Crystal	Space group	Theory	Remark	Result
hexagonal NiDy2As2	P63/mmc, hexagonal	r²SCAN + spin-orbit coupling	The undoped crystal's own electrons and holes change the coefficient by 10 μV/K or more up to 10²¹ per cm³ at 300 K, up to 10²¹ at 600 K and up to 10²¹ at 900 K, and the second set's often at heavier doping and lower temperature too. Those values, of which some even have their sign reversed, hang on the overlap, and on giving electrons and holes the same relaxation time. r2SCAN can close a real gap. In the DFT code and without spin-orbit coupling, HSE06 gives these bands no gap	n$_{i}$ at room temperature 9.3e+20 cm⁻³; n$_{i}$ at 600 K 1e+21 cm⁻³; n$_{i}$ at 900 K 1.1e+21 cm⁻³
cubic GeTe	Fm$\bar{3}$m	HSE06 + spin-orbit coupling	-	n$_{i}$ at room temperature 8.8e+15 cm⁻³; n$_{i}$ at 600 K 1.1e+18 cm⁻³; n$_{i}$ at 900 K 9.8e+18 cm⁻³
WC-type TaN	-	HSE06 + spin-orbit coupling	-	n$_{i}$ at room temperature 1.1e+19 cm⁻³; n$_{i}$ at 600 K 2.3e+19 cm⁻³; n$_{i}$ at 900 K 4.2e+19 cm⁻³
AuOF	R$\bar{3}$	r²SCAN + spin-orbit coupling	The holes are so heavy that they may hop rather than move in bands, which the calculation assumes	n$_{i}$ at 900 K 1e+16 cm⁻³